We ran PBEsol on HSE06 geometries on a Si dangling bond (backed by two Si and one Ge) with added F (charge 0; 0.3 Å into the Si0.75Ge0.25 from the interface; nearest its centre are F at 0.8 Å, Si at 0.8 Å and Si at 2.6 Å) in a stack of SiO$_{2}$/Si$_{0.75}$Ge$_{0.25}$(110) strained to Si (remark: atoms' shifts narrowly missed their lab check; one small model of the interface) and found that its change in initial-state Si 2p binding energy caused by the defect at one atom 0.8 Å from its centre is 0.83 eV, its change in initial-state Si 2p binding energy caused by the defect at one atom 2.6 Å from its centre is -0.01 eV, its change in initial-state Ge 2p binding energy caused by the defect at one atom 2.7 Å from its centre is 0.00 eV, its change in initial-state Si 2p binding energy caused by the defect at one atom 2.7 Å from its centre is -0.01 eV, its mean initial-state O 1s core-electron binding energy shift (ΔCEBE) induced by the defect on 2 atoms lying 3.0 Å from its centre is -0.08 eV and its change in initial-state O 1s binding energy caused by the defect at one atom 3.2 Å from its centre is 0.02 eV.
When an O vacancy (charge 0; 0.7 Å into the amorphous SiO2 from the interface at the C face (000-1) of 4H-SiC; nearest its centre are Si at 1.2 Å, C at 1.2 Å and O at 2.1 Å) in a stack of SiO$_{2}$/4H-SiC (polar faces) is calculated with PBEsol on HSE06 geometries (remark: atoms' shifts narrowly missed their lab check; one small model of the interface), the change in initial-state Si 2p binding energy caused by the defect at one atom 1.2 Å from its centre is 0.09 eV, the change in initial-state C 1s binding energy caused by the defect at one atom 1.2 Å from its centre is -0.80 eV, the change in initial-state O 1s binding energy caused by the defect at one atom 2.1 Å from its centre is -0.03 eV, the change in initial-state O 1s binding energy caused by the defect at one atom 2.3 Å from its centre is -0.19 eV, the change in initial-state Si 2p binding energy caused by the defect at one atom 2.5 Å from its centre is 0.14 eV and the change in initial-state O 1s binding energy caused by the defect at one atom 2.6 Å from its centre is -0.10 eV.
When a Si dangling bond (backed by two Si and one O) (charge +1; 0.9 Å into the Si from the interface; nearest its centre are Si at 0.0 Å, O at 1.6 Å and Si at 2.3 Å) in a stack of HfO$_{2}$-covered Si(001) is calculated with PBEsol on HSE06 geometries (remark: atoms' shifts narrowly missed their lab check; one small model of the interface), the change in initial-state Si 2p binding energy caused by the defect at one atom 3.4 Å from its centre is 0.39 eV, the defect-induced initial-state Si 2p binding-energy shift averaged over 2 atoms 3.8 Å from the defect center (lower-valued of 2 site types at that distance) is 0.25 eV, the defect-induced Si 2p core-level binding energy shift (initial-state approximation, single atom at 3.8 Å from the defect centre, higher-valued of 2 groups there) is 0.32 eV, the change in initial-state O 1s binding energy caused by the defect at one atom 3.8 Å from its centre is 0.08 eV, the mean initial-state Si 2p core-electron binding energy shift (ΔCEBE) induced by the defect on 2 atoms lying 3.9 Å from its centre is 0.29 eV and the change in initial-state O 1s binding energy caused by the defect at one atom 3.9 Å from its centre is 0.15 eV.
We ran PBEsol on HSE06 geometries on a Si dangling bond (backed by three O) with added F (charge 0; 4.0 Å into the amorphous SiO2 from the interface; nearest its centre are F at 0.8 Å, Si at 0.8 Å and O at 2.0 Å) in a stack of Si(001)–SiO$_{2}$ interface model 4 (remark: atoms' shifts narrowly missed their lab check; one small model of the interface) and found that its change in initial-state Si 2p binding energy caused by the defect at one atom 0.8 Å from its centre is 0.66 eV, its mean initial-state O 1s core-electron binding energy shift (ΔCEBE) induced by the defect on 3 atoms lying 2.0 Å from its centre is 0.16 eV, its change in initial-state O 1s binding energy caused by the defect at one atom 3.0 Å from its centre is -0.03 eV, its change in initial-state Si 2p binding energy caused by the defect at one atom 3.1 Å from its centre is 0.07 eV, its change in initial-state Si 2p binding energy caused by the defect at one atom 3.5 Å from its centre is 0.08 eV and its change in initial-state Si 2p binding energy caused by the defect at one atom 3.6 Å from its centre is 0.08 eV.